Computed values

| formula | symmetry | method | remark | result | observed |
|---|---|---|---|---|---|
| cubic Si(100) covered by tetragonal CuAlSe2(110), fit 3 | - | r2SCAN+rVV10 | - | work of separation W_sep 1.03 J/m²; shortest interfacial contact distance 2.25 Å; interfacial dipole -0.134 eV | - |
| AlGaN (18.75% Al)/InAlN (18.75% In) heterojunction on GaN(10−10) | - | HSE06 with spin–orbit coupling | this method failed a lab check: barrier for holes | valence-band edge of Al0.1875Ga0.8125N above that of In0.1875Al0.8125N 0.0449 eV | - |
| Zn2SiO4 | I-42d | r2SCAN meta-GGA | - | ρ 4.67 g/cc; E_hull (compound itself excluded from the hull) 16 meV/atom; crystal binding energy relative to isolated atoms 4.96 eV atom⁻¹ | Zn2SiO4 (willemite, R-3): density 4 g/cm³ |
| I-42d AgInTe2(110) on P63/mmc MoTe2(0001) | - | r2SCAN+rVV10 | - | work of separation W_sep 0.211 J/m²; shortest interfacial contact distance 3.59 Å; interfacial dipole 0.00692 eV | - |
| layered LiNbO2(0001) covered by tetragonal HfSiS(001) | - | r2SCAN+rVV10 | - | shortest interfacial contact distance 2.47 Å; interfacial dipole 3.20 eV | - |
| tetragonal MgSiAs2(110)/orthorhombic SrZnO2(101) junction | - | r2SCAN+rVV10 with HSE06 band edges | - | valence-band edge of MgSiAs2 above that of SrZnO2 1.47 eV; conduction-band edge of MgSiAs2 above that of SrZnO2 -0.628 eV | - |
| P-3m1 Nd2O3(0001) on P-3m1 CaMg2As2(0001) | - | r2SCAN+rVV10 with HSE06 band edges | 4f levels left out | valence-band edge of Nd2O3 above that of CaMg2As2 -2.84 eV; conduction-band edge of Nd2O3 above that of CaMg2As2 0.593 eV | - |
| monolayer WSSe (Se side down)/PtTe2 interface | - | r2SCAN+rVV10 | - | rigid work of separation 0.281 J/m²; interlayer spacing at the contact 3.57 Å; contact work function 4.39 eV; vacuum-level shift ΔE_vac upon sheet adsorption 0.666 eV | - |
| hexagonal SrAgP(0001) covered by fcc Au(111) | - | r2SCAN+rVV10 | this method failed a lab check: work of separation | work of separation W_sep 1.89 J/m² | - |
| GaN channel with an a-Si0.8Ba0.2O1.8 dielectric | - | dielectric-dependent PBE0 | a learned potential made the glass | computed Eg,ins 7.85 eV | - |
| Pm-3m CsPbCl3(100) on F-43m ZnSe(100), fit 2 | - | r2SCAN+rVV10 | - | work of separation W_sep 0.604 J/m²; shortest interfacial contact distance 2.42 Å; interfacial dipole -0.764 eV | - |
| monolayer arsenene/Pd(111) interface | - | r2SCAN+rVV10 | the sheet didn't stay whole | rigid work of separation 2.02 J/m²; interlayer spacing at the contact 2.16 Å; contact work function 5.36 eV; vacuum-level shift ΔE_vac upon sheet adsorption -0.610 eV | - |